Simulation summary

PBE run on NbTaAsP (space group No. 44), (010) surface, 5.1 Å thin film finished: surface formation energy = 2.52 J/m^2
r2SCAN run on 3C-GaP, (110) surface, 3.9 Å thin film (remark: doubtful: it includes the strain energy of another functional's geometry) finished: surface formation energy = 0.70 J/m^2 [lab value: surface energy = 0.94 J/m² ((110) face, fracture energy, fracture experiments)]
PBE run on ilmenite-type ZnTiO3 (space group R-3), (0001) surface, 14.1 Å film finished: surface formation energy = 0.48 J/m^2
LDA run on ZrSiC2 (space group No. 160), (11-20) surface, 6.6 Å thin film (remark: doubtful: it includes the strain energy of another functional's geometry) finished: surface formation energy = 1.65 J/m^2
PET-MAD-S 1.6 (machine-learned potential) run on InTl (space group No. 166), (10-10) surface, 7.0 Å thin film finished: surface formation energy = 0.34 J/m^2
MACE-MPA-0 (machine-learned potential) run on ordered Hf0.4Zr0.6N (space group No. 12), (100) surface, 9.3 Å thin film finished: surface formation energy = 2.51 J/m^2
PBE run on Cu (space group No. 225), (001) surface, 5.3 Å thin film (remark: doubtful: it includes the strain energy of another functional's geometry) finished: surface formation energy = 1.47 J/m^2 [lab value: Cu (Fm-3m): mean surface energy = 1.65 J/m² (solid-vapour)]
r2SCAN run on Al3Cu2Ir (space group No. 65), (100) surface, 6.3 Å thin film (remark: doubtful: it includes the strain energy of another functional's geometry) finished: surface formation energy = 1.34 J/m^2
PBEsol run on Ta4V (space group Fmmm), (010) surface, 6.9 Å film finished: surface formation energy = 2.56 J/m^2
PBEsol+U run on NbFeSb (space group F-43m), (110) surface, 12.6 Å film (remark: doubtful: it includes the strain energy of another functional's geometry) finished: surface formation energy = 2.19 J/m^2
PBEsol run on PtCoGeSi (space group No. 31), (100) surface, 7.0 Å thin film finished: surface formation energy = 1.98 J/m^2
PET-OMat-S (machine-learned potential) run on rock-salt ZrN (space group No. 225), (110) surface, 8.1 Å thin film finished: surface formation energy = 2.27 J/m^2